GaN, manganese substitutional on gallium | r2SCAN | unpaired electrons (charge +2): 2 | unpaired electrons (charge +1): 3 | unpaired electrons (charge 0): 4 | unpaired electrons (charge -1): 5 | local moment on the Mn atom (charge +2, in its PAW sphere): 1.98 μB | local moment on the Mn atom (charge +1, in its PAW sphere): 2.86 μB